First-principles data

Task: estimate the r2SCAN result for CaIrGa$_3$Al in #51.
Answer: heat of formation -0.61 eV/atom

Task: estimate the r2SCAN result for Y4GaAsS2 in P2/m.
Answer: heat of formation -1.76 eV/atom

Q: What does r2SCAN give for Hf$_2$MnPd in #123?
A: The heat of formation is -0.39 eV/atom.

Q: What does r2SCAN give for CsAc(CO$_3$)$_2$ in #15?
A: The heat of formation is -2.32 eV/atom.